Within DFT (r2SCAN), CuAu14Al (Amm2) is found to have a density of states at the Fermi level with spin-orbit coupling of 0.30 per eV per atom.
Fe2Ni9Ir (P4/mmm) was studied in DFT (r2SCAN), where its density of states at the Fermi level with spin-orbit coupling equals 0.89 per eV per atom and its binding energy per atom relative to free atoms (SOC included) equals 4.79 eV atom⁻¹.
Within DFT (r2SCAN), Sc4Bi2O (I4/mmm) is found to have a density of states at the Fermi level with spin-orbit coupling of 0.52 per eV per atom.
Within DFT (r2SCAN), Pd6Bi (R-3m) is found to have a density of states at the Fermi level with spin-orbit coupling of 0.53 per eV per atom.
Within DFT (r2SCAN), BaPdSnGe2 (I4mm) is found to have a density of states at the Fermi level with spin-orbit coupling of 0.34 per eV per atom.
Within DFT (r2SCAN), TaRu2Pd (P4/mmm) is found to have a density of states at the Fermi level with spin-orbit coupling of 0.70 per eV per atom.
Zr2V3Ir (P63/mmc) was studied in DFT (r2SCAN), where its density of states at the Fermi level with spin-orbit coupling equals 0.79 per eV per atom and its binding energy per atom relative to free atoms (SOC included) equals 5.70 eV atom⁻¹.
HfZrPt (Fmmm) was studied in DFT (r2SCAN), where its density of states at the Fermi level with spin-orbit coupling equals 0.87 per eV per atom and its binding energy per atom relative to free atoms (SOC included) equals 6.41 eV atom⁻¹.
Within DFT (r2SCAN), Ba8Au3 (R-3) is found to have a density of states at the Fermi level with spin-orbit coupling of 1.04 per eV per atom.
Within DFT (r2SCAN), Hf4VN4 (I4/m) is found to have a density of states at the Fermi level with spin-orbit coupling of 0.29 per eV per atom and a binding energy per atom relative to free atoms (SOC included) of 6.94 eV atom⁻¹.
Within DFT (r2SCAN), Ni5AuZn6 (Cmmm) is found to have a density of states at the Fermi level with spin-orbit coupling of 0.26 per eV per atom.
Within DFT (r2SCAN), TaCuGa2 (P4/mmm) is found to have a density of states at the Fermi level with spin-orbit coupling of 0.20 per eV per atom.